DFT results

With r2SCAN, we obtain for V4SiC2 [Cmcm] a bulk modulus of 242 GPa.
Calculations on tetragonal KAlTe₂ [I4/mcm] with HSE06 yield a theoretical band gap of 2.48 eV.